Calculated properties

Compound  Symmetry  System  Theory  Remark  Result
LaBiCu2O2Se2  P4mm  F on O's site, in the growth that favours it most  r²SCAN with HSE06 band edges  -  formation energy at the VBM for charge state +1 0.45 eV
orthorhombic Cd₃ZnO₄  Pmn2₁  cadmium self-interstitial (Cdᵢ), defect formation energy minimized over growth conditions  r²SCAN with HSE06 band edges  further charges may be stable  formation energy at the VBM for charge state +2 -2.06 eV; formation energy at the VBM for charge state +1 -0.80 eV; formation energy at the VBM for charge state 0 0.49 eV